DFT results

We ran rev-vdW-DF2 on SiH2I2* dissociation to SiHI2* and H* on the Ni/Si-terminated NiSi(111) surface at a preadsorbed CO coverage of 8.6 nm⁻² (periodic surface cell of 1.16 square nanometres) (remark: the surface itself rearranges; the layer rearranges into a higher form than its reference, and a lower one may exist; the barrier may be too low, as DFT didn't follow the whole path) and found that its transition-state Si–H bond length for the bond being broken is 1.98 angstrom, its absolute value of the transition-state imaginary frequency, frozen slab is 370 cm-1, its Bader charge on the adsorbate in the transition state (net) is 0.09 e and its ZPE correction to the forward barrier is -0.07 eV.

When the reaction Si2H6* → SiH3SiH2* + H* on Si-terminated MnP-type RhSi(011) (axes b < a < c) is calculated with rev-vdW-DF2 (remark: further bonds break past the saddle), the transition-state Si–H bond length for the bond being broken is 2.14 angstrom, the absolute value of the transition-state imaginary frequency, frozen slab is 271 cm-1, the Bader charge on the adsorbate in the transition state (net) is 0.02 e and the ZPE correction to the forward barrier is -0.06 eV.

We ran rev-vdW-DF2 on SiH3CH3(a) → SiH2CH3(a) + H(a) on Si-terminated NbSi2(10-12) predosed to a coverage of 5.2 I atoms/nm² (periodic surface cell of 1.53 square nanometres) (remark: the surface itself rearranges; the layer rearranges into a higher form than its reference, and a lower one may exist) and found that its transition-state Si–H bond length for the bond being broken is 1.98 angstrom, its absolute value of the transition-state imaginary frequency, frozen slab is 221 cm-1, its Bader charge on the adsorbate in the transition state (net) is -0.56 e and its ZPE correction to the forward barrier is -0.07 eV.